Calculations on P substituting for Se in WMoS3Se in P-3m1 (1 in 6) with r2SCAN+D3(BJ)-ATM yield a substitution energy of 1.34 eV. Calculations on C replacing O in sodium platinum oxide NaPt3O4 in Pm-3n (1 in every 16 substituted) with DFT (PBEsol) yield a substitution energy of 2.61 eV. With vdW-DF-C09, we obtain for In replacing Zn in silver zinc manganese sulfide AgZn2MnS4 in I-42m (1 in every 8 substituted) (remark: doubtful: it includes the strain energy of another functional's geometry) a substitution energy of 0.10 eV. With DFT (r2SCAN), we obtain for Ag substituting for Fe in L12 Fe3Pt in Pm-3m (1 in 24) (remark: doubtful: the cells may differ in a second way, such as a distortion that only some of them made, so their differences needn't come from the stated change) a substitution energy of 0.82 eV. Calculations on S substituting for O (site 3 of 4) in Rb4CuSi2O7 in P-1 (1 in 14) with DFT (LDA) (remark: doubtful: it includes the strain energy of another functional's geometry) yield a substitution energy of 3.35 eV. With r2SCAN+SOC, we obtain for Sc replacing Mg in strontium magnesium copper arsenide Sr3Mg2Cu2As4 in P-3m1 (1 in every 8 substituted) (remark: doubtful: it includes the strain energy of another functional's geometry) a substitution energy of 0.00 eV. Calculations on Ti replacing Sn (site 1 of 2) in Sn6AsTe3S2 in C2/m (1 in every 18 substituted) with PET-OMAD-S (machine-learned potential) yield a substitution energy of -1.35 eV. Calculations on I replacing Se (site 2 of 4) in In5Ga3Te4Se4 in P3m1 (1 in every 12 substituted) with PET-OMat-S (machine-learned potential) (remark: doubtful: it includes the strain energy of another functional's geometry) yield a substitution energy of 0.40 eV.